First-principles data

Within r2SCAN+U+rVV10, a (001)-oriented surface of TiCl₃ (titanium chloride) [C2/c] (top layer 3 Cl, then 2 Ti, pattern: 2 of 2 that end so, from the bulk band edges) is found to have an electron affinity of 4.9 eV.
Interstitial H in M-YTaO4 [C2/c] (in the growth that favours it most) was studied in r2SCAN with HSE06 band edges, where its formation energy with Fermi level in mid gap equals 0.88 eV.
Within HSE06, an oxygen monovacancy complexed with nitrogen substituting for oxygen (V_O–N_O) in A-type La₂O₃ (remark: a level of N_O–v_O may be missing; another spin is within 0.1 eV) is found to have a net spin moment (charge -3) of 2 μB.
Within HSE06, a germanium monovacancy (V_Ge) in Li₄GeO₄ [Cmcm] (remark: further charges may be stable) is found to have a transition level above valence band (+2/0) of 1.84 eV, a transition level below conduction band (+2/0) of 4.35 eV, a transition level above valence band (0/-1) of 2.48 eV, a transition level below conduction band (0/-1) of 3.71 eV, a transition level above valence band (-1/-2) of 3.22 eV and a transition level below conduction band (-1/-2) of 2.97 eV.
W on Zn's site in zinc-blende ZnSe [F-43m] was studied in HSE06, where its zero phonon line (electron capture at charge +2) equals 1.23 eV, its relaxation energy (electron capture at charge +2) equals 0.36 eV, its mean phonon energy (electron capture at charge +2) equals 22 meV, its lower bound on the Huang Rhys factor (electron capture at charge +2) equals 16.8, its classical barrier to nonradiative capture (electron capture at charge +2) equals 0.52 eV and its emission peak if radiative (electron capture at charge +2) equals 0.87 eV.
CuAlSeS (101) [I2₁2₁2₁] (top layer S, then Al, from the bulk band edges) was studied in HSE06, where its ionization energy equals 6.4 eV.
Within r2SCAN, Ag₄SiO₄ (110) [P4₂/n] (top layer Ag, then O, from the bulk band edges) is found to have an electron affinity of 3.8 eV.
Si on Be's site in BeSiP2 [I-42d] (in the growth that favours it most) was studied in r2SCAN with HSE06 band edges (remark: further charges may be stable), where its formation energy with Fermi level in mid gap equals 0.44 eV.